DFT results

HSE06 predicts that a neutral In self-interstitial (In<sub>i</sub>) in InNi<sub>2</sub>Sn<sub>4</sub>Y<sub>4</sub> (space group P-1) (33 atoms per supercell, pure elements as reference) (remark: doubtful: it includes the strain energy of another functional's geometry) has a defect formation energy of 1.81 eV.

SCAN predicts that a Br-on-S substitution (BrS) in Al<sub>2</sub>Na<sub>2</sub>SSe<sub>3</sub> (space group C2) (sublattice concentration 1/6) has a calculated largest energy gap near the Fermi level of 2.948 eV and a calculated occupied-unoccupied gap of 0.000 eV.

PET-OMat-S (machine-learned potential) predicts that Al<sub>5</sub>Ga<sub>4</sub>Zn (space group P2/m) has a ΔE<sub>f</sub> of 0.04 eV per atom.

PET-OMat-S (machine-learned potential) predicts that neutral interstitial H (H<sub>i</sub>) in Ta<sub>3</sub>W<sub>2</sub> (space group I4/mmm) (W-rich environment, 25 atoms per supercell) has a defect formation energy of -0.39 eV.

r2SCAN-L predicts that Se<sub>5</sub>Te<sub>3</sub>VW<sub>3</sub> (space group Pm) (remark: doubtful: it includes the strain energy of another functional's geometry) has a ΔE<sub>f</sub> of -0.41 eV per atom.

HSE06 gives a (110) slab of Br<sub>4</sub>HgPb<sub>2</sub> (space group C2/m) (4.2 Å slab) an electron affinity χ of 3.68 eV.

PBEsol gives P substituting for Te (3-fold site) in Mo3Te4 (space group R-3) (1 in 16) a calculated occupied-unoccupied gap of 0.000 eV.

PET-OMAD-S (machine-learned potential) gives CaZn3In4N4 (space group I4mm) (remark: doubtful: it relaxed to a cell whose proportions differ from the given one's by over 8%) a maximum phonon frequency at Γ (simulation cell) of 557.5 cm^-1 and an E<sub>mix</sub> (ref. CaInN and ZnInN, both P4/nmm) of 93.22 meV per atom.